cubic HfNbMo4 in F-43m, no. 216
functional: r²SCAN
real part of the relative permittivity at 633 nm: 6.3
imaginary part of the dielectric constant at a wavelength of 633 nm: 42

Pt3Al2 in P-3m1
functional: r²SCAN
real part of the relative permittivity at 633 nm: -8.2
imaginary part of the dielectric constant at a wavelength of 633 nm: 18

Cu4AuZn4 in I4/mmm
functional: r²SCAN
real part of the relative permittivity at 633 nm: -12
imaginary part of the dielectric constant at a wavelength of 633 nm: 5.0

rhombohedral Sr2NiRuZn6 in R-3m, no. 166
functional: r²SCAN
real part of the relative permittivity at 633 nm: 0.90
imaginary part of the dielectric constant at a wavelength of 633 nm: 14

monoclinic CuGeSe3 in P21/m, no. 11
functional: r2SCAN+rVV10
real part of the relative permittivity at 633 nm: 6.1
imaginary part of the dielectric constant at a wavelength of 633 nm: 7.6

Ba2Zn3SnGe4 in P-4m2
functional: r²SCAN
real part of the relative permittivity at 633 nm: 4.7
imaginary part of the dielectric constant at a wavelength of 633 nm: 23

hexagonal LaNiIn in P-62m, no. 189
functional: r²SCAN
real part of the relative permittivity at 633 nm: -4.1
imaginary part of the dielectric constant at a wavelength of 633 nm: 20

HfTiIr6 in P4/mmm
functional: r²SCAN
real part of the relative permittivity at 633 nm: 14
imaginary part of the dielectric constant at a wavelength of 633 nm: 22

rhombohedral Ba3Ca2Mg7 in R-3m, no. 166
functional: r²SCAN
real part of the relative permittivity at 633 nm: -7.0
imaginary part of the dielectric constant at a wavelength of 633 nm: 9.2

LaCoPO in P4/nmm
functional: r²SCAN
real part of the relative permittivity at 633 nm: 2.2
imaginary part of the dielectric constant at a wavelength of 633 nm: 9.6

Ba2La3Si7 in P-62m
functional: r²SCAN
real part of the relative permittivity at 633 nm: 6.1
imaginary part of the dielectric constant at a wavelength of 633 nm: 20

orthorhombic La2In3 in Fdd2, no. 43
functional: r²SCAN
real part of the relative permittivity at 633 nm: -1.8
imaginary part of the dielectric constant at a wavelength of 633 nm: 19